Computed values

formula, system, theory, remark, result
vacancy on the C site near the Al2O3-on-4H-SiC(0001) interface, "5.9 Å into 4H-SiC from interface 2 (C face, (000-1), 4H-SiC/Al2O3), site bonded to 4 Si", r2SCAN, one site in one model; the same calculation in HSE06 missed its lab check, effective correlation energy U (charge +1) 0.24 eV; effective correlation energy U (charge 0) 0.96 eV; effective correlation energy U (charge -1) 0.04 eV
near-interface O interstitial in the o-Hf0.5Zr0.5O2(100)/a-SiO2 stack, "located 0.5 Å inside the amorphous SiO2 layer from interface 2, coordinated by 1 O + 1 Zr at charge 0 and by 1 Hf + 1 Si + 1 Zr at charge -2", TASK, one site in one model; the defect moves or rebonds away from this site; the same calculation in HSE06 missed its lab check, effective correlation energy U (charge -1) -0.12 eV
Zn_Hf defect near the interface between amorphous HfO2 and the amorphous InGaZnO4 beneath it, "layer: amorphous HfO2, distance from interface 2: 1.3 Å, bonded atoms: 6 O", TASK, one site in one model; includes a wider rearrangement of the stack; involves a charge at which the stack's own anions bond to each other; the same calculation in HSE06 missed its lab check, effective correlation energy U (charge +1) 0.08 eV; effective correlation energy U (charge 0) 0.73 eV; effective correlation energy U (charge -1) -0.44 eV
Ge vacancy defect near the (001) Ge/GeO2 interface, "7.9 Å into the Ge from interface 1, at a site bonded to 4 Ge", HSE06, one site in one model; not converged with the cell's size; this method missed its lab check, effective correlation energy U (charge 0) 0.40 eV; effective correlation energy U (charge -1) 0.13 eV; effective correlation energy U (charge -2) 0.51 eV